CsH2N (space group Cm), +2% biaxial strain in the (100) plane, other dimensions held by PET-MAD-S 1.6 (machine-learned potential) (remark: doubtful: it relaxed to a cell whose proportions differ from the given one's by over 8%) -> lowest optical phonon at the zone centre (negative if imaginary) 43.43 cm⁻¹
Pt2B (space group Pnnm) by PET-OMAD-S (machine-learned potential) -> lowest optical phonon at the zone centre (negative if imaginary) 64.45 cm⁻¹
GdAgGa2Al (space group I-4m2) by r2SCAN -> lowest optical phonon at the zone centre (negative if imaginary) 69.34 cm⁻¹
BeHgSi2P4 (space group I-4) by PBEsol -> lowest optical phonon at the zone centre (negative if imaginary) 83.97 cm⁻¹, mean electronic relative permittivity 11.98, mean lattice thermal conductivity at 300 K 15.34 W/(m K), lattice thermal conductivity across the c axis at 300 K 16.03 W/(m K), mean lattice thermal conductivity at 300 K with a single isotope of each element 15.53 W/(m K), long-wavelength refractive index (mean over directions) 3.462